Calculated properties

Compound, Symmetry, Case, Theory, Remark, Result
tetragonal ordered Ge0.5Si2.5N4, "I-4, #82", "neutral N vacancy (next to 1 Ge and 2 Si), 28-atom cell", GGA-PBE, -, total magnetization of the cell 0.999 Bohr magnetons; largest atomic spin magnetic moment 0.161 Bohr magnetons
LiNbO3-type lithium osmate, -, -, SevenNet-0 (machine-learned potential), -, atomic volume 10.0 Å³/atom
monoclinic Nb5C2N3, "Cm, #8", "Ta-for-Nb substitution (site 3 of 5), 1 in 15", AM05, doubtful: it includes the strain energy of another functional's geometry, substitutional energy -0.03 eV
cubic LiSrTiH6, "F-43m, #216", "Sn-for-Ti substitution, 1 in 4", SevenNet-l3i5 (machine-learned potential), -, substitutional energy 2.02 eV
Tl4TiSnF12, P-3m1, "Pb substituting for Tl (site 2 of 2), 1 in 8", HSE, -, calculated width of the largest electronic gap close to E_F 2.993 eV; calculated occupied-unoccupied gap 1.133 eV; total magnetization of the cell 1 Bohr magnetons; largest atomic spin magnetic moment 0.154 Bohr magnetons
Ta3NbC4, Cmmm, "P substituting for C (next to 1 Nb and 5 Ta), 1 in 16", PET-OMAD-S (machine-learned potential), -, substitutional energy 1.28 eV
trigonal In5GaP3As3, "P31m, #157", -, GGA-PBE, doubtful, Hill shear modulus 26.43 GPa; polycrystalline Young's modulus (Hill) 68.35 GPa; VRH Poisson's ratio 0.293; empirical Vickers hardness estimate 3.991 GPa; isotropic aggregate V_P 4.276 km s⁻¹; polycrystalline shear wave velocity 2.314 km s⁻¹
NiFe, P4mm, "(110) surface, 5.3 Å film", EAM (force field), -, surface energy σ 1.69 J/m²
monoclinic ordered In0.5Ga0.5Sb(010), "Cm, #8", 5.8 Å film, GGA-PBEsol, doubtful: it includes the strain energy of another functional's geometry, surface energy σ 0.33 J/m²
trigonal Al3PAs2(11-20), "P3m1, #156", 6.0 Å film, HSE, -, valence band maximum below the vacuum level 5.90 eV
rhombohedral Zn3InAlO6, "R3m, #160", "Tl-for-Zn substitution (site 1 of 3), 1 in 12", PBEsol0, doubtful, total magnetization of the cell 0.500 Bohr magnetons; largest atomic spin magnetic moment 0.075 Bohr magnetons
trigonal CsRbTiF6(11-20), "P3m1, #156", 12.1 Å film, GGA-PBE, doubtful: it includes the strain energy of another functional's geometry, surface energy σ 0.25 J/m²
monoclinic MnFe5, "P2/m, #10", -, MACE-MPA-0 (machine-learned potential), -, bulk modulus B_0 144 GPa
monoclinic ordered MoS1.5Se0.5, "P21/m, #11", "free-standing 2D crystal, 1 layer", r²SCAN+rVV10, -, calculated direct band gap 1.739 eV
orthorhombic Sr2ZrTiO6, "Pmm2, #25", -, GGA-PBE, -, formation energy -3.21 eV per atom
cubic ordered Si0.375Ge0.625, "P-43m, #215", -, PET-MAD-S 1.6 (machine-learned potential), -, Hill shear modulus 44.90 GPa; polycrystalline Young's modulus (Hill) 112.3 GPa; alloy formation energy referenced to the Fd-3m phases of silicon and germanium 5.305 meV per atom; VRH Poisson's ratio 0.251; empirical Vickers hardness estimate 6.780 GPa; isotropic aggregate V_P 5.626 km s⁻¹
trigonal Al3PAsSb(11-20), "P3m1, #156", 8.2 Å film, GGA-PBE, -, mean distance to the closest neighbouring atom 2.446 Å; geometric slab thickness excluding atomic radii 7.305 Å; shortest nearest-neighbor distance 2.343 Å
Si3C, P-4m2, "Al substituting for Si (next to 4 Si), 16.7% Al", WC, -, electronic DOS in a window of about ±0.4 eV centered on the Fermi energy 0.268 states/eV per atom
Al2AsSb, Cm, -, PBE+D3(BJ), -, calculated band-gap energy 0.48 eV
cubic ordered CuI0.25Br0.75, "P-43m, #215", "neutral Br vacancy, 32-atom cell, from the pure elements", DFT-LDA, doubtful: it includes the strain energy of another functional's geometry, ΔE_f 3.11 eV
orthorhombic Sc3AlInN5, "Cmcm, #63", -, PET-OMat-S (machine-learned potential), -, highest phonon frequency at q = 0 for the cell used in the calculation 654.3 cm-1; enthalpy of mixing ΔH_mix from the I4/mmm end members Sc3In2N5 and Sc3Al2N5 12.05 meV per atom
trigonal In2GaAlN4, "P3m1, #156", -, HSE06@PBE, -, calculated direct band gap 1.366 eV
trigonal tin dioxide(0001), "P3121, #152", 6.3 Å film, r²SCAN, doubtful: it includes the strain energy of another functional's geometry, surface energy σ 1.02 J/m²
rhombohedral SnBiSbTe4, "R3m, #160", "free-standing 2D crystal, 2 layers", LAK, -, calculated band-gap energy 0.63 eV
orthorhombic In2GaAsSb2, "Imm2, #44", -, DFT-LDA, -, formation energy -0.13 eV per atom
monoclinic VMoH(010), "Cm, #8", 4.7 Å film, SevenNet-0 (machine-learned potential), -, surface energy σ 2.53 J/m²
trigonal CoCuSn2(11-20), "P-3m1, #164", 8.0 Å film, r²SCAN, -, electronic DOS in a window of about ±0.2 eV centered on the Fermi energy 0.720 states/eV per atom
LaPd2As2, I4/mmm, "Cu substituting for Pd, 1 in 10", GGA-PBEsol, -, electronic DOS in a window of about ±0.4 eV centered on the Fermi energy 0.349 states/eV per atom
rhombohedral GeSi13, "R3m, #160", -, GGA-PBE, -, formation energy 0.01 eV per atom
hexagonal MoPBr, "P63mc, #186", "free-standing 2D crystal, 1 layer", HSE03, "doubtful: the step to a band edge, which was taken from another method's bands, may not hold here", E_vac − E_CBM 5.77 eV
tetragonal AlCu, "P4/mmm, #123", "neutral Al vacancy, 32-atom cell, Cu-rich", GGA-PBEsol, -, ΔE_f 0.35 eV
monoclinic AuIn2Sn2(001), "C2/m, #12", 12.7 Å film, GGA-PBE, -, mean distance to the closest neighbouring atom 2.975 Å; geometric slab thickness excluding atomic radii 10.76 Å; shortest nearest-neighbor distance 2.905 Å